Computed values

ωB97M-V without VV10//ωB97X-D3(BJ) predicts that gaseous AlMe(NCO) (name: (isocyanato)(methyl)aluminium) has a dipole moment of 2.86 D.

ωB97M-V without VV10//ωB97X-D3(BJ) predicts that gaseous Zn(NMe2)2 (name: bis(dimethylamido)zinc) has a dipole moment of 0.01 D.